Simulation summary

crystal & case & theory & remark & molecular penetration barrier of the covering layer, gas-phase reference [eV] \\
\hline
MoO2Br2/CH3-covered tetragonal MoSi2(112) (Si-terminated, 6.5 CH3/nm²) & periodic surface cell of 1.24 square nanometres & r²SCAN+rVV10//rev-vdW-DF2 & the layer has a lower arrangement that the search missed; may include a further rebuilding of the surface; a rough estimate, and no saddle; the path's top lies elsewhere & -0.08 \\